{"compound": "reaction SiClCH3* → SiCH3* + Cl* on Si-terminated ZrSi2(021) (axes c < a < b)", "method": "rev-vdW-DF2", "remark": "not checked against measurements", "energy of reaction with all species adsorbed separately [eV]": -0.75}
{"compound": "gaseous SiCl(NCO)⁺", "system": "doublet, cation of: chloro(isocyanato)silicon", "method": "ωB97X-D3(BJ)", "ZPE [eV]": 0.433, "smallest harmonic wavenumber [1/cm]": 83, "maximum harmonic vibrational wavenumber [1/cm]": 2407}